DFT results

DFT (PBEsol) gives BaMnPAs (space group I4/mmm, no. 139) (P = 2 GPa) a DOS near EF (about ±0.2 eV) of 0.524 states/eV per atom and a highest spin magnetic moment among all atomic sites of 2.631 μB.
DFT (PBEsol) predicts that Ti3Co3GeSi2 (space group P-62m, no. 189) has a DOS near EF (about ±0.2 eV) of 0.764 states/eV per atom.